HISS predicts that near-interface V_O for SiO2 on the polar c-plane faces of 4H-SiC (5.2 Å into the amorphous SiO2 from interface 1, the Si face, (0001), of 4H-SiC against SiO2, total charge 0, reaction: Si-Si + a free H atom → Si• + H-Si, or a bridge of H) (remark: one path at one site in one model; more than one step, with one saddle converged; not checked against measurements) has a relative energy of the transition state, referenced to the neutral site plus a free H atom of 0.13 eV.